First-principles data

| Compound | Case | Functional | Remark | Overall reaction energy per atom removed [eV] |
|---|---|---|---|---|
| (01-12) surface of α-AlF3 at its hexacoordinate site | reaction Al* + 3 F* + SiCl4(g) → Al vacancy + AlF2Cl(g) + SiFCl3(g) at a top Al atom (originally bonded to 6 F), 1.92 nm² cell | RPBE//r2SCAN+rVV10 | r2SCAN+rVV10 missed its lab check on which materials etch | 3.05 |